Computed values

- orthorhombic nickel vanadium oxide (NiV2O6) [Amm2, no. 38], (010) surface plane, 10.7 Å thick: DFT (r2SCAN) total magnetic moment per atom 0.22 μ_B/atom
- orthorhombic indium nickel oxide (InNiO3) [Pnma, no. 62], (001) surface plane, 10.2 Å thick: DFT (r2SCAN) total magnetic moment per atom 0.20 μ_B/atom
- hexagonal cesium cobalt fluoride (CsCoF3) [P63/mmc, no. 194], (11-20) surface plane, 6.2 Å thick: DFT-PBEsol total magnetic moment per atom 0.60 μ_B/atom
- monoclinic VCaRbI4Cl2 [C2, no. 5]: DFT (r2SCAN) total magnetic moment per atom 0.22 μ_B/atom
- RbRuF6 [R-3m]: DFT-PBEsol total magnetic moment per atom 0.38 μ_B/atom
- LiFeAl2O6 [C2/m], (010) surface, 12.6 Å film: r²SCAN+rVV10 (remark: not the ground state) total magnetic moment per atom 0.30 μ_B/atom
- tetragonal Co4Pt5Ni4 intermetallic [I4/m, no. 87]: DFT (r2SCAN) total magnetic moment per atom 0.99 μ_B/atom
- cubic Ti8V3CrIr4 intermetallic [Pm-3m, no. 221]: DFT-PBEsol total magnetic moment per atom 0.25 μ_B/atom